DFT results

| Formula | Space group | System | Theory | Remark | Result |
|---|---|---|---|---|---|
| Sn₄AsSeS₂ | P2/m | Br-on-S substitution (site 1 of 2), 1 of 8 replaced | rev-vdW-DF2 | - | density of states N(E) averaged over approximately E_F ± 0.4 eV 0.323 states/eV per atom |
| GaAl₃P₃As(112̄0) surface | P3m1 | 7.8 Å thick | DFT-LDA | doubtful: it includes the strain energy of another functional's geometry | surface formation energy 0.9 J m⁻² |
| AuAl(100) surface | P4/nmm | 10.6 Å thick | rMS-RPBEl | - | WF 4.4 eV |
| CoSeBr | C2/m | 2D form, 4-layer | rVV10 | - | ionization potential 5.4 eV |
| PbCl2-type europous chloride | - | neutral Li in an interstitial position, Eu-rich environment, 24 atoms per supercell | r²SCAN | - | defect formation enthalpy ΔH_f 1.4 eV |
| RhHg2 | P4/mmm | - | r²SCAN | - | density of states N(E) averaged over approximately E_F ± 0.4 eV 0.382 states/eV per atom |
| Y₃Pd₂Mg | P4/mmm | - | r²SCAN | - | lattice parameter a 3.547 Å; unit cell dimension c 11.25 Å; theoretical density 5.908 g/cm^3; average distance from each atom to its closest neighbor 3.064 Å; average nearest-neighbor distance around Mg (CN = 14) 3.482 Å |
| CdHg₃S₃Se | R3m | Bi-on-Hg substitution (next to 1 S and 3 Se), 1 of 12 replaced | r²SCAN | - | lattice parameter a 4.252 Å; unit cell dimension c 42.08 Å; doped-site bond distance d_avg, averaged over the 4 nearest neighbours 2.800 Å; relative change in volume per atom 2.280 % |
| Ga2Al2N3P | R3m | (11-20) surface, 8.2 Å film | HISS | - | ionization potential 5.2 eV |
| Hf4Mn | I4/m | - | HSE | doubtful: it includes the strain energy of another functional's geometry | E_f 0.2 eV atom⁻¹ |
| MgHgZn₂Se₄ | I4̄2m | Ag-on-Zn substitution, 1 of 8 replaced | GGA-PBEsol | - | ΔE_sub 1.8 eV |
| MnFe2Pt8 | C2/m | (001) surface, 11.8 Å film | r2SCAN+rVV10 | - | WF 5.0 eV |